First-principles data

formula; case; method; remark; activation barrier (from the adsorbed state) [eV]; transition-state energy (relative to the separated reactants) [eV]; reverse barrier (from the adsorbed products) [eV]; overall barrier (largest rise from any state to a later one, desorption included) [eV]
alpha-cristobalite SiO2 (101) surface, single silanol coverage 4.9 /nm²; "reaction O-WCl4* + H2 → O-WHCl3* + HCl (co-reactant's ligand exchange; following O-H* + WCl5 → O-WCl4* + HCl; the grafted W is bonded to one O and one OH of the surface), surface cell area 1.63 nm²"; rev-vdW-DF2//r2SCAN+rVV10; r2SCAN+rVV10 missed its lab check on barriers; 1.08; 1.00; 0.18; 1.13